HISS run on potassium barium tantalum oxide (K₂BaTa₃O₉) (P3̄m1, No. 164) finished: density of electronic states g(E) within roughly 0.4 eV on either side of the Fermi level = 0.137 states/eV per atom
r2SCAN+rVV10 run on iron iridium cobalt germanide (Fe₄IrCoGe₂) (P4̄m2, No. 115), arsenic on the germanium site, 1 in 8 finished: density of electronic states g(E) within roughly 0.4 eV on either side of the Fermi level = 0.536 states/eV per atom, spin polarization around the Fermi energy = -23.05 %, largest on-site spin moment = 2.959 μB
r2SCAN meta-GGA run on intermetallic Sc₂TiNi₉ (P4/mmm, No. 123), neutral antisite nickel on the titanium sublattice, 48-atom cell finished: density of electronic states g(E) within roughly 0.4 eV on either side of the Fermi level = 0.671 states/eV per atom, spin polarization around the Fermi energy = -53.21 %, net spin magnetization integrated over the cell = 7.37 μB, largest on-site spin moment = 0.979 μB
r2SCAN+SOC run on intermetallic YPd₉In₂ (P4/mmm, No. 123), neutral antisite yttrium on the indium sublattice, 24-atom cell finished: density of electronic states g(E) within roughly 0.4 eV on either side of the Fermi level = 0.577 states/eV per atom